Within HSE06 on r2SCAN geometries, an O atom (bonded to 1 Ga and 2 Zn; 1.75 Å from the defect) at an O vacancy holding two H (charge +2; as one H on metal and a hydroxyl; the missing O was bonded to 2 Ga and 1 Zn; nearest metals Ga at 1.7 Å, Zn at 2.1 Å, Ga at 2.9 Å, Ga at 3.1 Å and Zn at 3.3 Å) in amorphous In-Ga-Zn oxide (In:Ga:Zn = 1:2:1) (remark: such values missed their lab check; a learned potential made the glass; includes a lasting rearrangement of the glass; the sign means little, as η is near 1) is found to have a ¹⁷O quadrupolar coupling constant C_Q of -3.72 MHz.
An O atom (bonded to 4 Ga at 1.85 to 2.25 Å) in amorphous Ga-Zn-O with Ga:Zn = 2:1 (pristine, quenched model 4) was studied in r²SCAN (remark: such values missed their lab check; a learned potential made the glass; the sign means little, as η is near 1), where its ¹⁷O quadrupolar coupling constant C_Q equals -2.39 MHz and its electric field gradient asymmetry parameter equals 0.97.
Within HSE06 on r2SCAN geometries, an O atom (bonded to 4 In; 2.90 Å from the defect) at an O vacancy (charge 0; the missing O was bonded to 2 In and 1 Ga; nearest metals Ga at 1.5 Å, In at 1.6 Å, In at 2.3 Å, In at 3.2 Å and In at 3.5 Å) in a-In–Ga–Zn–O with cation ratio In:Ga:Zn = 10:1:1 (remark: such values missed their lab check; a learned potential made the glass; the sign means little, as η is near 1) is found to have a ¹⁷O quadrupolar coupling constant C_Q of -2.69 MHz.
An O atom (bonded to 4 In; 2.73 Å from the defect) at an O vacancy holding one H (charge +1; as H on metal; the missing O was bonded to 3 In and 1 Zn; nearest metals In at 2.1 Å, In at 2.2 Å, In at 2.6 Å, Zn at 3.3 Å and In at 3.4 Å) in amorphous In-Zn oxide (In:Zn = 5:1) was studied in r²SCAN (remark: such values missed their lab check; a learned potential made the glass), where its ¹⁷O quadrupolar coupling constant C_Q equals 1.78 MHz and its electric field gradient asymmetry parameter equals 0.24.
An O atom (bonded to 2 In and 1 Zn; 3.56 Å from the defect) at an O vacancy with one H 4.4 Å away (charge -1; as H on metal; the missing O was bonded to 2 In and 2 Zn; the metals nearest to the vacant site are In at 1.8 Å, In at 2.0 Å, Zn at 2.2 Å, Zn at 3.2 Å and In at 3.5 Å) in amorphous In-Zn oxide (In:Zn = 2:1) was studied in LAK on r2SCAN geometries (remark: such values missed their lab check; a learned potential made the glass; the structure isn't a minimum in HSE06; it may ionize in a larger cell; metals trap two of the electrons, and in HSE06 such forms are almost never as stable as charge +1), where its ¹⁷O quadrupolar coupling constant C_Q equals 4.60 MHz.
An O atom (bonded to 1 In and 2 Ga; 3.28 Å from the defect) at an O vacancy holding one H (charge -1; as H on metal; the missing O was bonded to 2 In and 2 Ga; nearest metals In at 1.9 Å, Ga at 2.1 Å, In at 2.2 Å, Ga at 2.3 Å and Ga at 3.4 Å) in amorphous In-Ga oxide (In:Ga = 2:1) was studied in HSE06 on r2SCAN geometries (remark: such values missed their lab check; a learned potential made the glass; it may ionize in a larger cell; metals trap two of the electrons, and in HSE06 such forms are almost never as stable as charge +1; includes a lasting rearrangement of the glass), where its ¹⁷O quadrupolar coupling constant C_Q equals 3.55 MHz.
Within r²SCAN, an O atom (bonded to 1 Ga and 3 Zn at 1.90 to 2.05 Å) in amorphous Ga-Zn-O with Ga:Zn = 1:5 (pristine, quenched model 5) (remark: such values missed their lab check; a learned potential made the glass) is found to have a ¹⁷O quadrupolar coupling constant C_Q of -1.65 MHz and an electric field gradient asymmetry parameter of 0.41.
Within r²SCAN, an O atom (bonded to 2 In and 2 Zn at 1.93 to 2.29 Å) (the lower in coupling of 2 such) in a-In–Ga–Zn–O with cation ratio In:Ga:Zn = 3:2:1 (pristine, quenched model 7) (remark: such values missed their lab check; a learned potential made the glass; the sign means little, as η is near 1) is found to have a ¹⁷O quadrupolar coupling constant C_Q of -2.45 MHz and an electric field gradient asymmetry parameter of 0.94.
An O atom (bonded to 1 In and 2 Ga; 2.67 Å from the defect) at an O vacancy holding two H (charge +2; as one H on metal and a hydroxyl; the missing O was bonded to 3 Ga; nearest metals Ga at 1.8 Å, Ga at 2.3 Å, Ga at 2.7 Å, Ga at 3.0 Å and Ga at 3.0 Å) in amorphous In-Ga-O with In:Ga = 1:2 was studied in LAK on r2SCAN geometries (remark: such values missed their lab check; a learned potential made the glass), where its ¹⁷O quadrupolar coupling constant C_Q equals 3.85 MHz.
An O atom (bonded to 1 In and 2 Ga; 3.46 Å from the defect) at interstitial H (charge -1; as H on metal; nearest metals Ga at 1.6 Å, Ga at 2.9 Å, In at 3.4 Å, In at 3.4 Å and Ga at 3.5 Å) in amorphous In-Ga oxide (In:Ga = 1:5) was studied in r²SCAN (remark: such values missed their lab check; a learned potential made the glass; usually not the lowest form at this charge), where its ¹⁷O quadrupolar coupling constant C_Q equals 5.31 MHz and its electric field gradient asymmetry parameter equals 0.24.
Within LAK on r2SCAN geometries, an O atom (bonded to 4 In; 3.98 Å from the defect) at an O vacancy with one H 3.6 Å away (charge -1; as H on metal; the missing O was bonded to 3 In and 1 Ga; the metals nearest to the vacant site are Ga at 1.3 Å, In at 1.7 Å, In at 2.6 Å, In at 2.6 Å and In at 3.7 Å) in amorphous In-Ga-O with In:Ga = 3:1 (remark: such values missed their lab check; a learned potential made the glass; metals trap two of the electrons, and in HSE06 such forms are almost never as stable as charge +1) is found to have a ¹⁷O quadrupolar coupling constant C_Q of 1.53 MHz.
An O atom (bonded to 1 In and 2 Zn; 3.70 Å from the defect) at interstitial H (charge -1; as a hydroxyl; nearest metals Zn at 2.5 Å, Zn at 2.5 Å, In at 2.7 Å, In at 2.9 Å and Zn at 3.0 Å) in amorphous In-Zn-O with In:Zn = 1:2 was studied in r²SCAN (remark: such values missed their lab check; a learned potential made the glass; it may ionize in a larger cell; metals trap two of the electrons, and in HSE06 such forms are almost never as stable as charge +1; includes a lasting rearrangement of the glass), where its ¹⁷O quadrupolar coupling constant C_Q equals 5.31 MHz and its electric field gradient asymmetry parameter equals 0.54.